First-principles data

At the r2SCAN level, WCo5Ir2B2 (C2/m) (remark: the magnetic order is undecided) shows a largest site-resolved magnetic moment of 2.09 Bohr magnetons, a magnetization of 0.80 T, a magnitude of the spin polarisation of the Fermi-level density of states of 50 % and an E(lowest non-FM order) − E(FM) of 1 meV per magnetic atom.
At the HSE06+D3 level, Ag₃CuTeS (P4₃32, #212) shows a net magnetic moment μ of 0.00 Bohr magnetons per atom.